Simulation summary

## TiN/2.2 nm HfO₂/0.7 nm SiO₂ gate stack (cap plane: 1 Al + 2 Zr, O-plane vacancies: 3, contact-plane vacancies: 4, 2nd plane: 2 O)
drift-diffusion with the PBEsol/HSE06 barrier results
gate-source threshold voltage: -0.170 V